At the HSE06 on r2SCAN+rVV10 geometries level, polar o-ZrO2 with 3.12% of the cations replaced by Ge (0 GPa, one Zr31GeO64 quasirandom supercell, spatially uniform +P to −P switching, tetragonal pathway) (remark: not checked against measurements) shows a polarisation switching barrier of 19.6 meV per formula unit. At the r2SCAN+rVV10 level, wurtzite AlN with Cr on 16.7% of the cation sites (stress-free, one quasi-random Al40Cr8N48 cell, lowest unconstrained path found for polarization reversal in 48 formula units) (remark: not checked against measurements; an electronic state is unsure) shows a polarisation switching barrier of 79.7 meV per formula unit.